Calculated properties

Al2SiSe in I-42d, no. 122 by MS-PBEl -> E_form -0.32 eV/atom
rocksalt uranium antimonide(001) surface, t_film = 15.2 Å by DFT-PBEsol (remark: doubtful) -> surface energy γ 0.84 J/m2
scandium iron silicide (ScFeSi) in P4/nmm, no. 129, osmium-for-iron substitution, 1 of 8 replaced by DFT-r2SCAN -> density of electronic states g(E) within roughly 0.4 eV on either side of the Fermi level 0.676 states/eV per atom
TiIrO4 in I41md, (110) surface, 4.6 Å film by v2-sregTM -> density of electronic states g(E) within roughly 0.2 eV on either side of the Fermi level 0.824 states/eV per atom
Sr-Al compound SrAl in P63/mmc, no. 194, (10-10) surface plane, t_film = 11.6 Å by DFT-PBEsol -> density of electronic states g(E) within roughly 0.2 eV on either side of the Fermi level 0.927 states/eV per atom
V-Ni compound V2Ni3 in Cmcm, no. 63, (001) surface plane, t_film = 6.1 Å by DFT-HSE06 -> net magnetization 0.87 μB/atom
MgRuSi4 in Fmmm, neutral Si interstitial, 24-atom cell by DFT-HSE06 (remark: doubtful: the cell, or its vacuum, may be too small for this result) -> density of electronic states g(E) within roughly 0.4 eV on either side of the Fermi level 0.160 states/eV per atom
Ti-Rh-Sn compound TiRh2Sn in I4/mmm, no. 139 by PET-MAD-S 1.6 (machine-learned potential) -> single-crystal elastic constant C44 64.65 GPa, isotropic Poisson ratio (VRH) 0.328, aggregate compressional wave velocity VP 5.161 km s⁻¹, transverse sound velocity vt of the polycrystalline aggregate 2.614 km s⁻¹, Debye temperature from elastic constants 349.4 K
orthorhombic barium germanate(100) surface, t_film = 9.1 Å by HSE12 -> computed band gap 5.65 eV
Pb6S5Te(110) surface in P2/m, no. 10, t_film = 3.7 Å by DFT-HSE06 -> ionization potential (IP) 4.63 eV
magnesium lanthanum phosphide (MgLa2P2), (100)-oriented slab, around 12 Å in thickness, indices relative to the ordered structure's axes, outermost La exchanged for Y by PBEsol+SOC -> vacuum work function 2.96 eV
lanthanum vanadium aluminum sulfide (La3VAlS7) in P63, no. 173, neutral aluminum antisite on the lanthanum site, simulation box of 24 atoms by DFT-HSE06 (remark: not the ground state) -> computed widest DOS gap near the Fermi level EF 1.637 eV, computed E_gap (HOMO-LUMO) 1.637 eV, net spin magnetisation per cell 6 μB, maximum local spin moment 2.502 μB
Mn2FeSn3 in Cmmm, Zn substituting for Sn (site 1 of 2), 1 in 18 by DFT (LDA) -> density of electronic states g(E) within roughly 0.4 eV on either side of the Fermi level 0.687 states/eV per atom, near-EF spin polarization -31.80 %, net spin magnetisation per cell 38.47 μB, maximum local spin moment 2.537 μB
Ti-Nb-Mo compound TiNb2Mo3 in Cmm2, no. 35, neutral missing molybdenum atom (next to 8 Mo), simulation box of 24 atoms by DFT-r2SCAN -> mean radial shift ⟨Δr⟩ of the defect's first neighbours (negative if inward) -0.028 Å, greatest distance moved by any host atom 0.106 Å
WSTe, neutral sulfur antisite on the tungsten site (6-fold site) in a sheet, simulation box of 36 atoms by r2SCAN-L -> computed widest DOS gap near the Fermi level EF 0.625 eV, computed E_gap (HOMO-LUMO) 0.625 eV
Pt2RbSe2S in C2/m, no. 12 by DFT-HSE06 -> average volume per atom 26.4 Å³/atom
Sb2Se2Te in R3m, no. 160, beryllium-for-antimony substitution (next to 3 Se and 3 Te), x_Be = 7.14% by SG4 -> computed widest DOS gap near the Fermi level EF 0.249 eV, computed E_gap (HOMO-LUMO) 0.000 eV
Zn3CdSTe3 in Pm, no. 6, bromine-for-tellurium substitution (site 3 of 6), 1 of 12 replaced by AM05 (remark: doubtful: it includes the strain energy of another functional's geometry) -> substitutional energy 0.62 eV
Sc-Ir-Ag compound Sc6IrAg5 in C2/m, no. 12, neutral iridium antisite on the silver site (site 2 of 3), 36-atom supercell, elemental reference states by r2SCAN+rVV10 (remark: doubtful: it includes the strain energy of another functional's geometry) -> defect formation energy -1.67 eV
iron zinc indium germanide (Fe12ZnInGe2) in I4/mmm, no. 139 by SevenNet-l3i5 (machine-learned potential) -> transverse sound velocity vt of the polycrystalline aggregate 2.397 km s⁻¹, Debye temperature from elastic constants 346.8 K
mercury phosphide (HgP2) in Cm, no. 8 by HISS -> computed widest DOS gap near the Fermi level EF 0.740 eV, computed E_gap (HOMO-LUMO) 0.740 eV
Co-Pd-Ni compound CoPdNi2 in P3m1, no. 156, (11-20) surface plane, t_film = 6.4 Å by DFT-r2SCAN -> vacuum work function 4.45 eV
scandium gallium aluminum nitride (Sc2GaAlN4) in C2/m, no. 12, (010) surface plane, t_film = 6.1 Å by DFT-r2SCAN -> surface energy γ 2.35 J/m2
yttrium aluminum garnet (YAG), hafnium-for-yttrium substitution, 1 of 12 replaced by SevenNet-0 (machine-learned potential) -> substitutional energy 0.72 eV
MoOCl4 in I4 by DFT-HSE06 -> computed band gap 2.23 eV
Hg2Cd3SeTe4 in Imm2, no. 44 by MACE-MPA-0 (machine-learned potential) -> G_Hill 12.65 GPa, polycrystalline Young's modulus (Hill) 33.84 GPa, isotropic Poisson ratio (VRH) 0.338, aggregate compressional wave velocity VP 2.886 km s⁻¹, transverse sound velocity vt of the polycrystalline aggregate 1.429 km s⁻¹, Debye temperature from elastic constants 145.2 K
InPS2Se2(100) surface in C2, no. 5, t_film = 5.9 Å by DFT-PBEsol -> surface energy γ 0.32 J/m2
BaAl4O7 in Pmn21 by SevenNet-l3i5+D3(BJ) (machine-learned potential) -> G_Hill 36.68 GPa, polycrystalline Young's modulus (Hill) 87.92 GPa, isotropic Poisson ratio (VRH) 0.199
Fe-Ga compound Fe3Ga2 in R-3m, no. 166, (10-11) surface plane, t_film = 16.7 Å by DFT-r2SCAN -> net magnetization 1.40 μB/atom
CoCu2Al3 in P3m1 by EAM (force field) (remark: doubtful: it relaxed to a cell whose proportions differ from the given one's by over 8%) -> single-crystal elastic constant C44 29.33 GPa, isotropic Poisson ratio (VRH) 0.345, aggregate compressional wave velocity VP 5.044 km s⁻¹, transverse sound velocity vt of the polycrystalline aggregate 2.451 km s⁻¹, Debye temperature from elastic constants 339.1 K
Ba-Ir-Cu compound Ba2IrCu in R3m, no. 160, neutral missing iridium atom, 28-atom supercell, elemental reference states by optB88-vdW (remark: doubtful: it includes the strain energy of another functional's geometry) -> defect formation energy 1.25 eV
ZrHfSbAs in P63mc, no. 186, titanium-for-zirconium substitution, 1 of 8 replaced by DFT (LDA) -> density of electronic states g(E) within roughly 0.4 eV on either side of the Fermi level 0.336 states/eV per atom